Relaxed structures from a DFT study of the gas-phase reaction Ru(tmm)(CO)2 + C6H5OH → RuH(OC6H5)(tmm)(CO)2; second reactant: a molecular model of a phenolic hydroxyl, surface modeled: an oxidised carbon mask, or a resist, tmm: trimethylenemethane

They can include metastable forms and fragments. Learned potentials proposed many of the starting structures.

A free molecule (12 C, 12 H, 3 O and 1 Ru atoms, triplet), relaxed in ωB97X-D3(BJ):
28
pbc="F F F"
Ru 0.576 -1.237 0.1
C 2.126 -2.838 -2.379
H 1.694 -3.786 -2.709
H 3.209 -2.769 -2.253
C 1.285 -1.706 -2.109
C -0.127 -1.841 -2.171
H -0.771 -0.96 -2.198
H -0.559 -2.815 -2.417
C 1.857 -0.501 -1.585
H 1.345 0.45 -1.745
H 2.941 -0.463 -1.469
C 1.493 -2.822 0.517
O 2.047 -3.78 0.809
C -0.234 -1.294 1.833
O -0.643 -1.316 2.895
H 1.783 -0.532 0.8
O -0.571 0.335 -0.418
C -1.01 1.319 0.379
C -2.286 1.869 0.144
H -2.881 1.465 -0.679
C -2.774 2.893 0.95
H -3.771 3.301 0.754
C -2.007 3.402 2.004
H -2.395 4.206 2.634
C -0.738 2.871 2.234
H -0.12 3.264 3.047
C -0.237 1.843 1.432
H 0.766 1.444 1.6
